DFT results

[SevenNet-l3i5+D3(BJ) (machine-learned potential)] orthorhombic Rb2KB2Ta3O12 (space group Amm2, No. 38): Hill shear modulus = 67.79 GPa, VRH Young's modulus = 177.8 GPa, highest Gamma-point phonon wavenumber of the calculated cell = 1275 1/cm, formation energy referenced to the P-62m phases of K3B2Ta3O12 and Rb3B2Ta3O12 = 0.210 meV per atom
[PET-OMat-S (machine-learned potential)] Sn3SiGe4 (space group P-43m): Hill shear modulus = 30.34 GPa, VRH Young's modulus = 75.82 GPa, formation energy referenced to the F-43m phases of SiGe and SnGe = 31.17 meV per atom, isotropic Poisson ratio (VRH) = 0.249, theoretical Vickers hardness (Hv, empirical model) = 4.581 GPa, vL (polycrystal) = 4.248 km s⁻¹
[PET-MAD-S 1.6+D3(BJ) (machine-learned potential)] Ga2ScAlSe6 (space group R3): Hill shear modulus = 22.74 GPa, VRH Young's modulus = 62.00 GPa, highest Gamma-point phonon wavenumber of the calculated cell = 301.9 1/cm, isotropic Poisson ratio (VRH) = 0.363, vL (polycrystal) = 4.482 km s⁻¹, isotropic aggregate VS = 2.078 km s⁻¹
[GGA-PBEsol] trigonal MgCd3Zn2O6 (space group P3m1, No. 156): Hill shear modulus = 56.03 GPa, VRH Young's modulus = 150.3 GPa, isotropic Poisson ratio (VRH) = 0.342, vL (polycrystal) = 5.662 km s⁻¹, isotropic aggregate VS = 2.777 km s⁻¹, Debye temperature derived from elastic moduli = 414.9 K
[PET-OMAD-S (machine-learned potential)] monoclinic Mg3CdHgSSe4 (space group Pm, No. 6): Hill shear modulus = 13.28 GPa, VRH Young's modulus = 36.54 GPa, highest Gamma-point phonon wavenumber of the calculated cell = 350.3 1/cm, formation energy referenced to the R3m phases of Cd4HgSSe4 and Mg4HgSSe4 = 2.706 meV per atom, isotropic Poisson ratio (VRH) = 0.375, vL (polycrystal) = 3.792 km s⁻¹
[PET-OMAD-S (machine-learned potential)] In4GaAs4Sb (space group R3m): Hill shear modulus = 26.06 GPa, VRH Young's modulus = 67.10 GPa, elastic stiffness c11 = 93.26 GPa, elastic stiffness c12 = 34.79 GPa, elastic stiffness c13 = 29.21 GPa, elastic stiffness c33 = 100.2 GPa
[MACE-MPA-0 (machine-learned potential)] Sc2BiO4Br (space group P4/mmm): Hill shear modulus = 26.26 GPa, VRH Young's modulus = 71.26 GPa, elastic stiffness c11 = 151.7 GPa, elastic stiffness c12 = 83.65 GPa, elastic stiffness c13 = 41.25 GPa, elastic stiffness c33 = 125.5 GPa
[PET-OMAD-S (machine-learned potential)] monoclinic GaAlSb2 (space group Cm, No. 8): Hill shear modulus = 27.67 GPa, VRH Young's modulus = 69.62 GPa, isotropic Poisson ratio (VRH) = 0.258, vL (polycrystal) = 4.162 km s⁻¹, isotropic aggregate VS = 2.377 km s⁻¹, Debye temperature derived from elastic moduli = 256.4 K
[rigid-ion Morse (force field)] orthorhombic TiSn3O8 (space group C222, No. 21): Hill shear modulus = 69.36 GPa, VRH Young's modulus = 183.5 GPa, formation energy referenced to the I41/amd phases of SnO2 and TiO2 = 7.075 meV per atom, isotropic Poisson ratio (VRH) = 0.323, vL (polycrystal) = 6.780 km s⁻¹, isotropic aggregate VS = 3.468 km s⁻¹
[PET-OMat-S (machine-learned potential)] TaNbCo6 (space group P4/mmm): Hill shear modulus = 114.1 GPa, VRH Young's modulus = 290.4 GPa, elastic stiffness c11 = 307.4 GPa, elastic stiffness c12 = 164.8 GPa, elastic stiffness c13 = 165.0 GPa, elastic stiffness c33 = 307.5 GPa
[r²SCAN] wurtzite SiGe (space group P6_3mc, No. 186): Hill shear modulus = 63.77 GPa, VRH Young's modulus = 152.8 GPa, elastic stiffness c11 = 179.8 GPa, elastic stiffness c12 = 44.39 GPa, elastic stiffness c13 = 26.43 GPa, elastic stiffness c33 = 205.4 GPa
[MACE-MPA-0 (machine-learned potential)] cubic RbAsO3 (space group Pm-3m, No. 221): Hill shear modulus = 87.52 GPa, VRH Young's modulus = 203.6 GPa, elastic stiffness c11 = 189.0 GPa, elastic stiffness c12 = 56.53 GPa, elastic stiffness c44 = 105.4 GPa, isotropic Poisson ratio (VRH) = 0.163
[PET-MAD-S 1.6 (machine-learned potential)] tetragonal NbRu2Al (space group P4/mmm, No. 123): Hill shear modulus = 112.2 GPa, VRH Young's modulus = 285.2 GPa, elastic stiffness c11 = 387.5 GPa, elastic stiffness c12 = 135.9 GPa, elastic stiffness c13 = 103.6 GPa, elastic stiffness c33 = 401.1 GPa
[SevenNet-l3i5+D3(BJ) (machine-learned potential)] rhombohedral Al2NP (space group R3m, No. 160): Hill shear modulus = 35.75 GPa, VRH Young's modulus = 96.80 GPa, elastic stiffness c11 = 184.0 GPa, elastic stiffness c12 = 99.60 GPa, elastic stiffness c13 = 60.45 GPa, elastic stiffness c33 = 186.9 GPa
[PET-OMat-S+D3(BJ) (machine-learned potential)] monoclinic Bi2InSbS6 (space group Cm, No. 8): Hill shear modulus = 16.84 GPa, VRH Young's modulus = 42.65 GPa, highest Gamma-point phonon wavenumber of the calculated cell = 320.2 1/cm, isotropic Poisson ratio (VRH) = 0.266
[GGA-PBE] monoclinic TaNbAsP (space group Cm, No. 8) (remark: doubtful): Hill shear modulus = 98.62 GPa, VRH Young's modulus = 250.6 GPa, isotropic Poisson ratio (VRH) = 0.271
[GGA-PBE] Al6AsP2Sb3 (space group P31m): Hill shear modulus = 33.93 GPa, VRH Young's modulus = 85.53 GPa, highest Gamma-point phonon wavenumber of the calculated cell = 395.6 1/cm, formation energy referenced to the P3m1 phases of Al2AsSb and Al2PSb = -1.086 meV per atom
[SevenNet-l3i5 (machine-learned potential)] rhombohedral AlInO3 (space group R3c, No. 161): Hill shear modulus = 91.92 GPa, VRH Young's modulus = 233.1 GPa, highest Gamma-point phonon wavenumber of the calculated cell = 668.5 1/cm, formation energy referenced to the R-3c phases of In2O3 and Al2O3 = 58.16 meV per atom, isotropic Poisson ratio (VRH) = 0.268, vL (polycrystal) = 6.969 km s⁻¹
[PET-OMat-S+D3(BJ) (machine-learned potential)] trigonal NaLi2Cu3Cl6 (space group P31m, No. 157): Hill shear modulus = 6.22 GPa, VRH Young's modulus = 17.73 GPa, highest Gamma-point phonon wavenumber of the calculated cell = 415.7 1/cm, formation energy referenced to the P3m1 phases of LiCuCl2 and NaCuCl2 = -8.496 meV per atom
[MACE-MPA-0 (machine-learned potential)] tetragonal CsYCdN2 (space group P-4m2, No. 115): Hill shear modulus = 18.36 GPa, VRH Young's modulus = 48.31 GPa, elastic stiffness c11 = 98.20 GPa, elastic stiffness c12 = 53.35 GPa, elastic stiffness c13 = 16.75 GPa, elastic stiffness c33 = 55.77 GPa
[PET-OMAD-S (machine-learned potential)] trigonal SnSi2Ge3 (space group P3m1, No. 156): Hill shear modulus = 33.71 GPa, VRH Young's modulus = 86.09 GPa, elastic stiffness c11 = 113.7 GPa, elastic stiffness c12 = 40.68 GPa, elastic stiffness c13 = 36.00 GPa, elastic stiffness c33 = 126.0 GPa
[GGA-PBE] rhombohedral Y2O3 (space group R-3c, No. 167): Hill shear modulus = 63.11 GPa, VRH Young's modulus = 164.3 GPa, elastic stiffness c11 = 253.1 GPa, elastic stiffness c12 = 123.8 GPa, elastic stiffness c13 = 86.94 GPa, elastic stiffness c33 = 174.3 GPa; vs experiment: Y2O3 (Ia-3): shear modulus = 65.9 GPa (ceramic, dynamic elastic sphere resonance), Young's modulus = 170 GPa (ceramic)
[MACE-MPA-0 (machine-learned potential)] rhombohedral Co4Ag3Pd (space group R-3m, No. 166): Hill shear modulus = 56.77 GPa, VRH Young's modulus = 150.6 GPa, elastic stiffness c11 = 264.1 GPa, elastic stiffness c12 = 133.7 GPa, elastic stiffness c13 = 76.76 GPa, elastic stiffness c33 = 220.6 GPa
[MACE-MPA-0 (machine-learned potential)] monoclinic Ta3NbAs6P2 (space group Cm, No. 8): Hill shear modulus = 76.91 GPa, VRH Young's modulus = 196.6 GPa, highest Gamma-point phonon wavenumber of the calculated cell = 295.4 1/cm, formation energy referenced to the C2/m phases of Nb2As3P and Ta2As3P = -4.297 meV per atom
[PET-OMat-S (machine-learned potential)] monoclinic NaLiSi4N6 (space group Cm, No. 8): Hill shear modulus = 118.6 GPa, VRH Young's modulus = 287.7 GPa, highest Gamma-point phonon wavenumber of the calculated cell = 1116 1/cm, formation energy referenced to the Cmc21 phases of NaSi2N3 and LiSi2N3 = 11.68 meV per atom, isotropic Poisson ratio (VRH) = 0.213, vL (polycrystal) = 10.39 km s⁻¹
[r²SCAN] Pb4S3Se (space group Pmmm): Hill shear modulus = 31.27 GPa, VRH Young's modulus = 79.10 GPa, isotropic Poisson ratio (VRH) = 0.265, vL (polycrystal) = 3.583 km s⁻¹, isotropic aggregate VS = 2.027 km s⁻¹, Debye temperature derived from elastic moduli = 222.7 K
[PET-OMat-S (machine-learned potential)] YSc2AlN4 (space group Cmmm): Hill shear modulus = 119.3 GPa, VRH Young's modulus = 294.9 GPa, highest Gamma-point phonon wavenumber of the calculated cell = 625.5 1/cm, isotropic Poisson ratio (VRH) = 0.236, vL (polycrystal) = 8.576 km s⁻¹, isotropic aggregate VS = 5.042 km s⁻¹
[GGA-PBE] PbCdTe2 (space group R-3m): Hill shear modulus = 17.53 GPa, VRH Young's modulus = 46.28 GPa, elastic stiffness c11 = 65.18 GPa, elastic stiffness c12 = 31.42 GPa, elastic stiffness c13 = 32.59 GPa, elastic stiffness c33 = 62.32 GPa
[MACE-MPA-0 (machine-learned potential)] CaCoNiAs2 (space group I-4m2): Hill shear modulus = 32.49 GPa, VRH Young's modulus = 84.84 GPa, elastic stiffness c11 = 153.8 GPa, elastic stiffness c12 = 38.10 GPa, elastic stiffness c13 = 49.14 GPa, elastic stiffness c33 = 90.05 GPa
[EAM (force field)] orthorhombic Fe3Co (space group Pmma, No. 51): Hill shear modulus = 74.36 GPa, VRH Young's modulus = 195.9 GPa
[EAM (force field)] tetragonal CoPt3Ni2 (space group P4/mmm, No. 123): Hill shear modulus = 59.73 GPa, VRH Young's modulus = 164.3 GPa, elastic stiffness c11 = 315.0 GPa, elastic stiffness c12 = 158.1 GPa, elastic stiffness c13 = 200.0 GPa, elastic stiffness c33 = 244.0 GPa
[SevenNet-0 (machine-learned potential)] Sc7InN8 (space group C2/m): Hill shear modulus = 99.29 GPa, VRH Young's modulus = 253.5 GPa